ordered Hg0.5Cd0.5S (space group P-4m2, No. 115) / r2SCAN+rVV10 / V_zz at the Hg nucleus: -0.49 ×10²¹ V/m² / EFG asymmetry parameter η at the Hg site: 0.00 / Hg quadrupolar coupling constant C_Q (absolute value): 4.55 MHz / Hg NQR frequency ν_NQR (highest line): 2.28 MHz
RbNa2CrF8 (space group P-1) / r2SCAN+U / Cr magnetic moment: 1.62 μ_B
AuRb3S2 (space group R-3c, No. 167) / r2SCAN+rVV10 / V_zz at the Au nucleus: -60.8 ×10²¹ V/m² / EFG asymmetry parameter η at the Au site: 0.00
Al2FeSi2 (space group C2/m, No. 12) / r²SCAN / bulk resistivity times mean free path along the axis where the product is largest: 27.8 ×10⁻¹⁶ Ω m²
LaZrTiIr2 (space group I-4m2), 193Ir Mössbauer spectrum / r²SCAN / Mössbauer quadrupole splitting of iridium: -3.49 mm/s / V_zz at the Ir nucleus: -22.4 ×10²¹ V/m² / EFG asymmetry parameter η at the Ir site: 0.24
MgGeAs2(101) grown on MgGeP2(101), coincidence cell 2 / r2SCAN+rVV10 (remark: this method missed its lab check) / CBM of the film relative to the substrate: 0.00 eV
NaHg2IO6 (space group R-3) / r²SCAN / V_zz at the Hg nucleus: 38.3 ×10²¹ V/m² / EFG asymmetry parameter η at the Hg site: 0.00
SrMo3O14P2 (space group P2_1/m, No. 11), calculated at 300 K / r2SCAN+U / median v_g of heat-carrying phonons along the direction of lowest κ: 2.0 km s⁻¹ / median τ_ph (heat carriers, lowest-κ direction): 11 ps
molybdenite (molybdenum(IV) sulfide) (space group P6_3/mmc, No. 194), Li at the Mo position (Li_Mo) / r2SCAN+rVV10 with HSE06 band edges / (2-/3-) CTL above the VBM: 1.43 eV / (2-/3-) CTL below the CBM: 0.04 eV
SnAlSe (space group R-3m, No. 166) / r2SCAN+SOC (remark: The undoped crystal's own electrons and holes change the coefficient by 10 μV/K or more up to 10²⁰ per cm³ at 300 K, up to 10²⁰ at 600 K and up to 10²¹ at 900 K, and the second set's often at heavier doping and lower temperature too. Those values, of which some even have their sign reversed, hang on the overlap, and on giving electrons and holes the same relaxation time. r2SCAN can close a real gap. HSE06 gives these bands no gap) / Seebeck coefficient S of the undoped material at 300 K: 2 μV/K
InPt4Nd (space group F-43m, No. 216) / r²SCAN / energy of the lowest plasmon mode: 12.70 eV
monoclinic perovskite bismuth manganese trioxide (space group C2/c, No. 15) / HSEsol / local spin moment on Mn: 3.31 μ_B; vs lab value: BiMnO3 (monoclinic perovskite, C2): ordered moment = 3.2 μB (for Mn, 20 K, neutron powder diffraction)